Computed values

hexagonal Al<sub>5</sub>Co<sub>2</sub> (space group P6<sub>3</sub>/mmc), substitutional Pb impurity at the Co site (12-fold site), 1 in 8; OFR2 (remark: doubtful: it includes the strain energy of another functional's geometry); substitution energy: 5.23 eV
Cu<sub>2</sub>NiTi, (001)-cut slab, about 10 Å thick ({001} on the underlying tetragonal axes), with Co for the outermost Cu; HSE06; electronic DOS in a window of about ±0.2 eV centered on the Fermi energy: 0.435 states/eV per atom
tetragonal RhV<sub>3</sub>Ta<sub>4</sub> (space group P4/mmm), substitutional Fe impurity at the vanadium site (site 3 of 3), 1 in 12; r2SCAN; a: 4.436 Å; cell parameter along the c axis: 6.292 Å; average distance from the dopant site to its 8 nearest neighbors: 2.685 Å; change in cell volume per atom: -0.714 %
rhombohedral In<sub>8</sub>P<sub>3</sub>As<sub>4</sub>Sb (space group R3m), neutral P vacancy defect (site 1 of 3), 48-atom cell; LDA; calculated gap between the highest occupied and lowest unoccupied levels: 0.000 eV
CeSb (space group Fm-3m), (001) surface, 6.3 Å film; PBEsol+SOC; net spin moment: 0.43 μ_B/atom
Ti3TaAl2N2 (space group P3m1), S substituting for N (next to 3 Ta and 3 Ti), 1 in 8; AM05; electronic DOS in a window of about ±0.4 eV centered on the Fermi energy: 0.472 states/eV per atom
tetragonal CoTi<sub>2</sub> (space group I4/mcm), neutral Ti vacancy defect, 24-atom cell; LDA; electronic DOS in a window of about ±0.4 eV centered on the Fermi energy: 1.319 states/eV per atom
La2AsSb (space group P63/mmc); WC (remark: doubtful: it includes the strain energy of another functional's geometry); heat of formation: -1.32 eV atom⁻¹
Cd2AlBiO6 (space group R3), Zn substituting for Cd (site 2 of 2), 1 in 8; HSE06 (remark: doubtful); calculated maximum gap around the Fermi energy: 2.370 eV
orthorhombic Nb<sub>12</sub>TaSb<sub>3</sub> (space group Pmmm); TM; electronic DOS in a window of about ±0.4 eV centered on the Fermi energy: 0.766 states/eV per atom
Si2Te3 (space group P-31m), sheet, 1 layer; r2SCAN (remark: doubtful: it includes the strain energy of another functional's geometry); heat of formation: 0.03 eV atom⁻¹
trigonal Ni<sub>2</sub>TiLaGe<sub>2</sub> (space group P-3m1), (11-20) surface plane, 6.1 Å film; PBEsol; work function φ: 3.86 eV
tetragonal Ga<sub>2</sub>MgGeN<sub>4</sub> (space group I-42m), substitutional P impurity at the N site, 1 in 20; r2SCAN (remark: doubtful: the cell may not be fully relaxed); a: 4.624 Å; cell parameter along the c axis: 8.906 Å; average distance from the dopant site to its 4 nearest neighbors: 2.248 Å; change in cell volume per atom: 3.240 %
tetragonal GaCo<sub>2</sub>Fe (space group P4/mmm), neutral antisite Co on the Fe sublattice, 32-atom cell; r2SCAN; avg. 1NN radial relaxation around the defect (+ outward, − inward): -0.018 Å; greatest distance moved by any host atom: 0.018 Å
orthorhombic RhMo<sub>5</sub>Nb<sub>6</sub> (space group Immm); PET-OMat-S (machine-learned potential); frequency of the lowest Γ-point optical mode (negative values denote imaginary frequencies): 125.8 1/cm
orthorhombic GaIn<sub>3</sub>P<sub>3</sub>Sb (space group Amm2); r2SCAN; harmonic average of the effective mass of holes over crystal directions: 0.125 m0